Calculated properties

Compound, Space group, System, Theory, Remark, Result
GaCu2Ag, "P4/mmm, no. 123", -, DFT-PBEsol, -, density 9.342 g cm⁻³; average nearest-neighbor distance ⟨dNN⟩ 2.618 angstrom; ⟨d⟩ from the Ga site to its 12 NNs 2.691 angstrom
InGa7Se5S3, "P3m1, no. 156", under 1.5 GPa pressure, r2SCAN+D3(BJ), -, calculated band gap 1.37 eV
MgPd4Zn2Ga, "Cmmm, no. 65", under 8 GPa pressure, DFT-r2SCAN, -, volume 13.8 Å3/atom
In3AlP2Sb2, "Amm2, no. 38", "ε_[100] = -2%, uniaxial", PBE0, -, calculated Eg^dir 1.292 eV
SrPbCu4O6, "C2/m, no. 12", "ε_[100] = -1.5%, uniaxial", DFT-r2SCAN, -, a 7.724 angstrom; unit-cell parameter b 7.151 angstrom; unit-cell edge length c 6.140 angstrom; density 6.657 g cm⁻³; average nearest-neighbor distance ⟨dNN⟩ 2.031 angstrom; minimum first-shell coordination distance d_min of Sr 2.631 angstrom
HfZr3Si2C6, P3m1, -, PET-MAD-S 1.6 (machine-learned potential), -, elastic modulus C44 50.69 GPa; Poisson's ratio (Voigt–Reuss–Hill average) 0.317; polycrystalline longitudinal sound velocity 6.618 km/s; transverse sound velocity vt of the polycrystalline aggregate 3.424 km/s; ΘD (elastic) 469.5 K
HfFeMg4, "F-43m, no. 216", -, DFT-r2SCAN, not the ground state, ΔEf 0.46 eV/atom
Li3Sn, "Fm-3m, no. 225", -, DFT-PBEsol, -, ΔEf -0.41 eV/atom
Hf4ZrSSe9, "Cm, no. 8", -, rev-vdW-DF2, -, volume 24.6 Å3/atom
Hf2TaS2Se4, P3m1, "+1.6% uniaxial strain along [0001], other dimensions held", DFT-HSE06, -, mean density of states in a window of roughly ±0.2 eV centred on EF 0.210 states/eV per atom
Be2CuScTe4, "I-42m, no. 121", same cell size and shape as Be2CuGaTe4, TASK, -, average electron effective mass 0.47 m0
Na2TiN2, "P-3m1, no. 164", -, DFT-PBEsol, -, ΔEf -0.66 eV/atom
CsKInBi, "R3m, no. 160", under 1 GPa pressure, AK13, -, hole effective mass mh* harmonically averaged over directions 1.073 m0
Ag2Cd2InGa, "Pm, no. 6", (001)-plane biaxial strain: +1.2%, DFT-HSE06, doubtful: it relaxed to a cell whose proportions differ from the given one's by over 8%, mean density of states in a window of roughly ±0.2 eV centred on EF 0.290 states/eV per atom; strain energy 1.991 meV atom⁻¹; direction-averaged in-plane stress σip (positive for tension) 1.229 GPa
PtVMoS6, "Cm, no. 8", under 2 GPa pressure, r2SCAN+rVV10, -, calculated band gap 0.00 eV
C2H4S2, "Pna21, no. 33", -, HISS, -, calculated band gap 3.65 eV
Cd2Zn4S5Se, "P3m1, no. 156", -, Stillinger-Weber (force field), -, volume 21.8 Å3/atom
Co2Pt2Ni3, Cm, -, DFT-HSE06, -, volume 13.0 Å3/atom
Cu2ZnGeSe4, Pmn21, "+1.6% biaxial strain in the (100) plane, other dimensions held", DFT-PBEsol, -, strain energy 5.137 meV atom⁻¹; direction-averaged in-plane stress σip (positive for tension) 2.421 GPa
Fr3Rb2AgSbP, "R3m, no. 160", -, DFT-PBEsol, -, volume 39.7 Å3/atom
dimorphite (tetraarsenic trisulfide), "Pnma, no. 62", (001)-plane biaxial strain: +0.5%, HSE06+D3, -, calculated band gap 2.98 eV
Pt7Ni, "I4/mmm, no. 139", -, SevenNet-l3i5 (machine-learned potential), not the ground state, ΔEf -0.02 eV/atom
Sn3HfS3Se5, "P3m1, no. 156", "biaxially strained by +2% in the (0001) plane, cell otherwise fixed", r2SCAN+rVV10, -, optical absorption threshold at 10 per micron 2.048 eV; reflectance R at λ = 589 nm 32.34 %; real part of the complex refractive index at 589 nm 3.550; extinction coefficient at 589 nm 0.533; real part of the complex refractive index at 193 nm 2.046; extinction coefficient at 193 nm 2.420
SbNO2F6, "Cmmm, no. 65", -, r2SCAN+D3(BJ), doubtful, hole effective mass mh* harmonically averaged over directions 4.402 m0